DFT results

At the hybrid DFT (HSE06) level, CaNi3Al2 (P6/mmm) shows a volume of 15.0 A^3/atom.
According to DFT (PBEsol), CoIrPt8 (P4/m) has a magnetic moment per atom of 0.37 Bohr magnetons per atom.
At the BEEF-vdW level, ZrS2 (P6_3mc) (under biaxial strain of -4.5% in the (0001) plane) shows an E_strained − E_unstrained of 49.55 meV atom⁻¹ and an average in-plane stress (σ_xx + σ_yy)/2 (tensile > 0) of -7.542 GPa.
At the DFT (r2SCAN) level, MgGa2SnO6 (R3) shows a cell parameter a of 5.119 Å, a unit-cell parameter c of 13.75 Å, a mass density of 6.041 g cm⁻³ and a nearest-neighbor distance averaged over all atoms of 1.947 Å.